DFT results

compound	symmetry	system	method	remark	result
In₃Te₄	R3̄m	-	r²SCAN+rVV10	-	mean atomic volume 31.0 Å³ per atom
CrS₅Sr₃	P6₃/mcm	(213̄1) surface plane	DFT (r2SCAN)	perhaps lowered by a distortion	γ_surf 0.62 J/m²
As₂GeO₅	Pnma	-	r²SCAN+rVV10	-	magnetization M 0.00 μB/atom
AlSSm₂	Cmcm	-	DFT (r2SCAN)	-	phonon MFP at 50% of cumulative κL at 300 K from the Boltzmann transport equation with r2SCAN 78.8 nm; 4-phonon to total scattering rate ratio for heat-carrying modes (phonon BTE, r2SCAN, 300 K) 10.2 %; r2SCAN isotope effect P = (κ_pure − κ_nat)/κ_nat on the lattice thermal conductivity at 300 K 6.21 %